Within PBE0, AlGaNb2O8 in Cm, no. 8 is found to have a calculated minimum direct band gap of 6.123 eV.

Within PBEsol, HfV5Cr2 in I4/mmm, no. 139 is found to have a density of states within about 0.2 eV of the Fermi energy of 1.581 states/eV per atom, a polycrystalline shear modulus in the Voigt-Reuss-Hill approximation of 35.63 GPa, a Young's modulus E in the Hill approximation of 100.6 GPa, an elastic constant C11 of 283.8 GPa, an elastic constant C12 of 147.2 GPa and an elastic constant C13 of 143.7 GPa.

cubic CaRuO3 in Pm-3m, no. 221 was studied in PBEsol, where its magnetic moment equals 0.3 μB/atom.

Fe4N3 in I4/mmm, no. 139 (NM calculation) was studied in rMS-RPBEl (remark: doubtful: it includes the strain energy of another functional's geometry), where its energy relative to the ferromagnetically initialized state equals 239.7 meV per Fe atom.